monoclinic YGaAl2N4 (C2/m), ε_[100] = -1%, uniaxial
functional: PBEsol
hole mass (harmonic mean over directions): 0.436 m_e
energy relative to the unstrained cell: 1.336 meV/atom
uniaxial stress, positive in tension: -4.087 GPa

tetragonal RbAlH4 (I-4m2)
functional: PBEsol
energy of formation: -0.15 eV per atom

tetragonal BaPt2S3 (P41212), biaxial ε∥ = -0.8%, (001) plane
functional: PBE
strain normal to the (001) plane: 0.671 %

rutile WO2 (P42/mnm)
functional: PBEsol
density of states within about 0.2 eV of the Fermi level: 0.251 states/eV per atom
shear modulus (Hill average): 158.8 GPa
Young's modulus (Hill average): 407.6 GPa
elastic constant C11: 458.1 GPa
elastic constant C12: 348.8 GPa
elastic constant C13: 167.5 GPa